With HLE17, we obtain for Sn substituting for Al in YSc2AlO6 (R3) (1 in 4) a M_tot per cell of 1.012 Bohr magnetons and a highest spin magnetic moment among all atomic sites of 0.335 Bohr magnetons. With WC, we obtain for the neutral Va_{O} defect (4-fold site) in Bi2InFeO6 (#146) (30-atom cell) a M_tot per cell of 15 Bohr magnetons and a highest spin magnetic moment among all atomic sites of 3.931 Bohr magnetons. With TM, we obtain for the Re_{Mg} defect in Mg2C3 (#58) (1 in 16) (remark: doubtful: the moment doesn't fit the electron count, so bands are partly filled on this k-mesh) a M_tot per cell of 0.554 Bohr magnetons and a highest spin magnetic moment among all atomic sites of 0.279 Bohr magnetons. Calculations on the neutral Va_{In} defect (site 1 of 3) in In3GaAl3P7 (#8) (42-atom cell) with GAM (remark: doubtful) yield a M_tot per cell of 1.054 Bohr magnetons. With HISS, we obtain for Sr substituting for La in NaLa2RuO6 (P21/c) (1 in 8) (remark: not the ground state) a M_tot per cell of 11 Bohr magnetons and a highest spin magnetic moment among all atomic sites of 1.937 Bohr magnetons. With GGA-PBEsol, we obtain for the Sc_{Zr} defect (site 2 of 2) in Sr2Zr3O8 (#12) (1 in 6) (remark: doubtful: the moment doesn't fit the electron count, so bands are partly filled on this k-mesh) a M_tot per cell of 0.874 Bohr magnetons and a highest spin magnetic moment among all atomic sites of 0.117 Bohr magnetons. Calculations on the neutral Va_{Sb} defect in HSbS2 (#2) (32-atom cell) with PBEsol+D3(BJ) yield a M_tot per cell of 0.965 Bohr magnetons and a highest spin magnetic moment among all atomic sites of 0.118 Bohr magnetons. With GGA-PBEsol, we obtain for the Al_{Mn} defect (site 2 of 2) in MnBi2S4 (#2) (1 in 4) (remark: not the ground state; doubtful: it relaxed to a cell whose proportions differ from the given one's by over 8%) a M_tot per cell of 14.25 Bohr magnetons and a highest spin magnetic moment among all atomic sites of 4.132 Bohr magnetons. Calculations on the neutral Va_{Ba} defect (site 2 of 2) in Ba3Ti2PbO9 (#164) (30-atom cell) with r²SCAN (remark: doubtful) yield a M_tot per cell of 2 Bohr magnetons. Calculations on the neutral Va_{Mg} defect (site 2 of 2) in Mg2SnSiN4 (#4) (32-atom cell) with r²SCAN yield a M_tot per cell of 2 Bohr magnetons and a highest spin magnetic moment among all atomic sites of 0.546 Bohr magnetons. With r²SCAN, we obtain for the Ba_{La} defect in CsRbLa2O4 (#187) (1 in 8) a M_tot per cell of 1 Bohr magnetons and a highest spin magnetic moment among all atomic sites of 0.159 Bohr magnetons. With GGA-PBEsol, we obtain for In substituting for Sn in SrSnF6 (R-3) (1 in 4) a M_tot per cell of 1 Bohr magnetons and a highest spin magnetic moment among all atomic sites of 0.144 Bohr magnetons. With r²SCAN, we obtain for the neutral F_{i} defect in K3NaP2O6F2 (#164) (42-atom cell) (remark: doubtful) a M_tot per cell of 1 Bohr magnetons. With r²SCAN, we obtain for the Rh_{Zr} defect in ZrO2 (#137) (1 in 16) a M_tot per cell of 1 Bohr magnetons and a highest spin magnetic moment among all atomic sites of 0.613 Bohr magnetons. With r²SCAN, we obtain for Fe substituting for Ti (site 1 of 2) in BaTiO3 (C2221) (1 in 6) a M_tot per cell of 4 Bohr magnetons and a highest spin magnetic moment among all atomic sites of 3.225 Bohr magnetons. Calculations on a neutral Li interstitial in M-carbon (C) (C2/m) (32-atom cell) with AM05 (remark: doubtful: the moment doesn't fit the electron count, so bands are partly filled on this k-mesh) yield a M_tot per cell of 0.851 Bohr magnetons and a highest spin magnetic moment among all atomic sites of 0.191 Bohr magnetons. With MS0, we obtain for Sn substituting for Rh in KRhTe2 (R3m) (1 in 7) a M_tot per cell of 0.998 Bohr magnetons and a highest spin magnetic moment among all atomic sites of 0.127 Bohr magnetons. With r²SCAN+D4, we obtain for P substituting for S (site 2 of 6) in Cd3Zn5S6Te2 (P3m1) (1 in 18) (remark: doubtful) a M_tot per cell of 0.000 Bohr magnetons and a highest spin magnetic moment among all atomic sites of 0.000 Bohr magnetons. Calculations on the Sn_{Nb} defect in palmierite-type Ba3Nb2O8 (#166) (1 in 4) with LAK yield a M_tot per cell of 1 Bohr magnetons and a highest spin magnetic moment among all atomic sites of 0.260 Bohr magnetons. With TM, we obtain for the neutral Va_{Cs} defect in Cs2NaCrF6 (#225) (40-atom cell) a M_tot per cell of 11 Bohr magnetons and a highest spin magnetic moment among all atomic sites of 2.562 Bohr magnetons. With SOGGA, we obtain for the Ge_{P} defect (site 2 of 3) in Al5P3AsSb (#160) (1 in 12) (remark: doubtful: the moment doesn't fit the electron count, so bands are partly filled on this k-mesh) a M_tot per cell of 0.556 Bohr magnetons and a highest spin magnetic moment among all atomic sites of 0.040 Bohr magnetons. With r²SCAN+D3(BJ), we obtain for the Ba_{La} defect in Sr2LaTaO6 (#14) (1 in 4) a M_tot per cell of 1 Bohr magnetons and a highest spin magnetic moment among all atomic sites of 0.160 Bohr magnetons. Calculations on the Hf_{La} defect in orthorhombic LaLuO3 (1 in 8) with OFR2 yield a M_tot per cell of 1 Bohr magnetons and a highest spin magnetic moment among all atomic sites of 0.281 Bohr magnetons. Calculations on the neutral Va_{Bi} defect in NaSc2BiO6 (#146) (40-atom cell) with optPBE-vdW yield a M_tot per cell of 5.001 Bohr magnetons and a highest spin magnetic moment among all atomic sites of 0.585 Bohr magnetons. With GGA-PBEsol, we obtain for the Sb_{Zn} defect in Zn4P6N12O (#217) (1 in 8) a M_tot per cell of 1 Bohr magnetons and a highest spin magnetic moment among all atomic sites of 0.207 Bohr magnetons. With r²SCAN+rVV10, we obtain for Cr substituting for Sc in thortveitite (Sc2Si2O7) (C2/m) (1 in 8) a M_tot per cell of 3 Bohr magnetons and a highest spin magnetic moment among all atomic sites of 2.599 Bohr magnetons. With r²SCAN+rVV10, we obtain for the Lu_{Ca} defect in a sheet of CaFAt (1 in 8) a M_tot per cell of 1 Bohr magnetons and a highest spin magnetic moment among all atomic sites of 0.269 Bohr magnetons. With mBJ, we obtain for the C_{N} defect (site 5 of 7) in Al3B4N7 (#160) (4.76% C) a M_tot per cell of 1 Bohr magnetons and a highest spin magnetic moment among all atomic sites of 0.392 Bohr magnetons. Calculations on a neutral In vacancy (site 3 of 3) in In3GaAl3N7 (R3m) (42-atom cell) with DFT-LDA (remark: doubtful: the moment doesn't fit the electron count, so bands are partly filled on this k-mesh) yield a M_tot per cell of 2.119 Bohr magnetons and a highest spin magnetic moment among all atomic sites of 0.759 Bohr magnetons. Calculations on the neutral Va_{O} defect in Rb4IrO4 (#87) (36-atom cell) with GGA-PBEsol (remark: not the ground state) yield a M_tot per cell of 8 Bohr magnetons and a highest spin magnetic moment among all atomic sites of 1.183 Bohr magnetons. Calculations on Ni substituting for Fe in Fe2TiO5 (C2/c) (1 in 8) with r²SCAN+rVV10 yield a M_tot per cell of 2 Bohr magnetons and a highest spin magnetic moment among all atomic sites of 3.865 Bohr magnetons. With SOGGA11, we obtain for the Ir_{W} defect in wolframite-type MgWO4 (#13) (1 in 8) a M_tot per cell of 3 Bohr magnetons.